Formula, Space group, Method, Remark, Semilocal electron affinity [eV], Semilocal ionisation energy [eV]
(100)-oriented Ni₇O₈ surface, #225, r2SCAN+U+rVV10, -, 4.48, 5.88
(101)-oriented KAg₂AsSe₄ surface, #121, r2SCAN+rVV10, about 1.1 eV more on a face of like energy, 3.47, 3.66